Compound & Space group & Theory & Au-site Vzz [×10²¹ V/m²] & (Vxx − Vyy)/Vzz at the Au site & Absolute value of the nuclear quadrupole coupling constant of gold [MHz] & Highest NQR transition frequency for Au [MHz] \\
\hline
Au2CuAl & P4/mmm & r2SCAN & -8.49 & 0.41 & 112 & 57.7 \\